First-principles data

1. product complex of the gas-phase ligand exchange Rh(hfac)(CO)2 + SiH3N(CH3)2 → Rh(N(CH3)2)(CO)2 + SiH3OC(CF3)(CHC(CF3)(O)), singlet; hfac: hexafluoroacetylacetonate: ωB97X-D3(BJ) Rh–O distance (bond broken in the reaction) 3.11 angstrom, Mayer bond index of the Rh-O bond that the reaction cleaves 0.00, Si–N distance (bond broken in the reaction) 1.85 angstrom, Mayer bond index of the Si-N bond that the reaction cleaves 0.85, distance between the Rh and N atoms that become bonded in the reaction 2.10 angstrom, Rh-N MBO (bond formed on reaction) 0.36